Within HSE06+D3(BJ), the W_Hf substitutional defect near the interface of amorphous HfO2 on 1L WS2 (5.7 Å into the amorphous HfO2 from interface 1, at a site bonded to 6 O) (remark: one site in one model; this method missed its lab check) is found to have an a_iso (183W, atom with the most spin, q = 0) of -92.8 MHz.